Relaxed structures from a DFT study of the gas-phase protolysis Ti(N(CH3)2)3Cp + N2H4 → Ti(N(CH3)2)2(NH2NH)Cp + HN(CH3)2

They can include metastable forms and fragments. Learned potentials proposed many of the starting structures.

A free molecule (9 C, 20 H, 4 N and 1 Ti atoms, singlet), relaxed in ωB97X-D3(BJ):
34
pbc="F F F"
Ti 0.279 -0.146 -0.384
C 0.184 -2.077 1.944
H -0.81 -2.579 1.937
H 0.557 -2.136 2.986
H 0.851 -2.678 1.311
N 0.106 -0.706 1.488
C -0.801 0.028 2.351
H -1.836 -0.38 2.319
H -0.474 -0.024 3.408
H -0.851 1.084 2.056
C -0.561 2.872 -0.497
H -0.995 3.402 0.376
H -1.392 2.576 -1.149
H 0.05 3.614 -1.049
N 0.233 1.742 -0.08
C 1.338 2.191 0.756
H 2.018 2.861 0.195
H 1.929 1.341 1.121
H 0.965 2.747 1.639
C -1.106 0.233 -2.28
H -0.984 1.156 -2.845
C -1.946 0.04 -1.149
H -2.591 0.786 -0.687
C -1.78 -1.289 -0.7
H -2.263 -1.738 0.167
C -0.825 -1.913 -1.536
H -0.464 -2.936 -1.429
C -0.415 -0.974 -2.519
H 0.318 -1.144 -3.307
N 2.116 -0.222 -1.038
H 2.588 -0.197 -1.932
N 1.974 -1.53 -0.521
H 1.981 -2.281 -1.2
H 2.607 -1.721 0.248

The products' complex (11 C, 27 H, 5 N and 1 Ti atoms, singlet), relaxed in ωB97X-D3(BJ):
44
pbc="F F F"
Ti -0.509 -0.032 -0.999
C -1.773 0.293 1.654
H -1.559 0.278 2.742
H -2.8 -0.118 1.53
H -1.791 1.338 1.319
N -0.779 -0.468 0.916
C -0.751 -1.823 1.427
H -1.723 -2.348 1.294
H -0.54 -1.839 2.515
H 0.019 -2.426 0.927
C -1.451 2.938 -1.359
H -2.228 2.565 -2.036
H -0.84 3.671 -1.924
H -1.958 3.503 -0.55
N -0.635 1.874 -0.823
C 0.398 2.436 0.034
H 1 1.646 0.497
H -0.048 3.041 0.849
H 1.086 3.092 -0.536
C 3.344 0.353 1.419
H 3.146 0.788 0.429
H 3.347 1.166 2.174
H 4.354 -0.089 1.403
N 2.363 -0.689 1.698
C 2.55 -1.298 3.007
H 3.525 -1.812 3.041
H 1.767 -2.049 3.187
H 2.528 -0.565 3.84
C -2.69 0.029 -1.903
H -3.383 0.783 -1.533
C -2.515 -1.26 -1.351
H -3.042 -1.664 -0.488
C -1.493 -1.91 -2.082
H -1.111 -2.91 -1.881
C -1.047 -1.026 -3.1
H -0.26 -1.225 -3.827
C -1.785 0.172 -2.989
H -1.652 1.059 -3.607
N 1.211 -1.364 -0.943
H 1.786 -1.483 -0.105
H 1.274 -2.144 -1.586
N 1.362 -0.081 -1.518
H 1.884 -0.087 -2.384
H 1.419 -0.313 1.621
